Computed values

optB88-vdW//rev-vdW-DF2 gives SiH3/Rh(211) (slab area 1.07 × 10⁻¹⁴ cm² per cell) (remark: at best metastable in rev-vdW-DF2) a ΔE_f per adsorbate at 0.9 nm^-2 vs. SiH4(g) and H2(g), mean of -2.31 eV.
rev-vdW-DF2 predicts that an adlayer of EtCp on Ni/Si-terminated NiSi(010) (axes b < a < c) (slab area 1.16 × 10⁻¹⁴ cm² per cell) (remark: not checked against measurements) has a ΔE_f per adsorbate at 0.9 nm^-2 vs. CH4(g) and H2(g), mean of 5.19 eV, a ΔE_f per adsorbate at 1.7 nm^-2 vs. CH4(g) and H2(g), mean of 5.37 eV, a ΔE_f per adsorbate at 2.6 nm^-2 vs. CH4(g) and H2(g), mean of 5.44 eV, a ΔE_f per adsorbate at 3.5 nm^-2 vs. CH4(g) and H2(g), mean of 5.86 eV and a ΔE_f per adsorbate at 4.3 nm^-2 vs. CH4(g) and H2(g), mean of 6.41 eV.
r2SCAN+rVV10//rev-vdW-DF2 gives an adlayer of CN on W(110) (1.14 nm² cell) (remark: a forced packing, past saturation) a ΔE_f per adsorbate at θ = 7.9 nm⁻² (ref. CH4(g), NH3(g), H2(g)) of 1.17 eV.
r2SCAN+rVV10//rev-vdW-DF2 predicts that a layer of CH3O adsorbed on the scandium/silicon-terminated (010) facet of ScSi (indexed with c < a < b) (slab area 1.16 × 10⁻¹⁴ cm² per cell) (remark: not checked against measurements) has a ΔE_f per adsorbate at θ = 0.9 nm⁻² (ref. CH4(g), H2O(g), H2(g)) of -0.64 eV and a ΔE_f per adsorbate at θ = 2.6 nm⁻² (ref. CH4(g), H2O(g), H2(g)) of -0.65 eV.